DFT results

| compound | symmetry | case | theory | remark | result |
|---|---|---|---|---|---|
| La2Zn7Ga | P-4m2 | neutral V_Zn defect (site 5 of 5), 30-atom simulation cell, with respect to the elemental phases | hybrid DFT (HSE06) | doubtful: it includes the strain energy of another functional's geometry | formation energy 1.16 eV |
| NaBeP | P63/mmc | neutral Na_Be defect, calculated in a cell of 54 atoms | DD-RSH-CAM | - | calculated widest gap near the Fermi level 0.754 eV; net spin moment of the cell 1 μB; largest spin moment on one atom 0.120 μB |